{"formula": "Zr2Ti3Ge4", "sg": "P21/c", "xc": "r²SCAN", "E_f [eV atom⁻¹]": -0.90}
{"formula": "alpha-quartz GeO2", "sg": "P3121", "case": "+0.75% uniaxial strain along [1-100]", "xc": "rigid-ion Morse (force field)", "E_strain [meV atom⁻¹]": 0.127, "uniaxial normal stress (compression negative) [GPa]": 0.281}
{"formula": "Sn4SiS4Se6", "sg": "P3m1", "xc": "HSE06+D3", "conduction-band effective mass [mₑ]": 0.55}
{"formula": "LaY2ScP4", "sg": "Cmmm", "xc": "GGA-PBEsol", "theoretical E_g [eV]": 0.00}
{"formula": "CoMn3", "sg": "P4/nmm", "xc": "PET-OMat-S (machine-learned potential)", "bulk modulus [GPa]": 127}
{"formula": "MgPt4PdSb", "sg": "P4/mmm", "case": "-0.75% biaxial strain in the (001) plane", "xc": "rev-vdW-DF2", "DOS near E_F (about ±0.2 eV) [states/eV per atom]": 0.367}
{"formula": "Mn3ZnC2", "sg": "P63/mmc", "case": "opposite spins on successive (11-20) layers", "xc": "GGA-PBEsol", "mean atomic volume [Å3/atom]": 9.8}
{"formula": "α-NiMoO4", "sg": "C2/m", "case": "+0.8% biaxial strain in the (001) plane", "xc": "MACE-MPA-0 (machine-learned potential)", "mean atomic volume [Å3/atom]": 12.9}
{"formula": "BAl6As6Sb", "sg": "R3m", "xc": "MACE-MPA-0 (machine-learned potential)", "G_H [GPa]": 30.04, "Hill Young's modulus E_H [GPa]": 79.76, "second-order elastic constant C11 [GPa]": 121.1, "second-order elastic constant C12 [GPa]": 57.06, "second-order elastic constant C13 [GPa]": 49.89, "second-order elastic constant C33 [GPa]": 139.0}
{"formula": "Sr2ZrPbO6", "sg": "I4/m", "xc": "GGA-PBEsol", "mean atomic volume [Å3/atom]": 14.1}
{"formula": "Ca2NiO4", "sg": "I4/mmm", "case": "opposite spins on successive (101) layers", "xc": "r²SCAN", "mean atomic volume [Å3/atom]": 11.4}
{"formula": "Au2Cu", "sg": "Fmmm", "case": "I4/mmm order", "xc": "r²SCAN", "remark": "doubtful: two programs disagree under PBEsol", "a-axis lattice constant [Å]": 4.050, "unit cell dimension b [Å]": 4.054}
{"formula": "MgHgSi2As4", "sg": "Ama2", "xc": "PET-OMAD-S (machine-learned potential)", "max. Γ phonon freq. (computed cell) [1/cm]": 447.4, "ΔE relative to the I-4 configuration [meV atom⁻¹]": 75.95}
{"formula": "CaIn2CdCl6", "sg": "R3", "xc": "HSE12", "theoretical minimum vertical band gap [eV]": 4.688}
{"formula": "Cd5OTe4", "sg": "I-4m2", "case": "at p = 2 GPa", "xc": "r²SCAN", "m_h* (harmonic average over directions) [mₑ]": 0.670}
{"formula": "HfSn2S4Se2", "sg": "Cm", "xc": "PET-MAD-S 1.6+D3(BJ) (machine-learned potential)", "mean atomic volume [Å3/atom]": 24.0}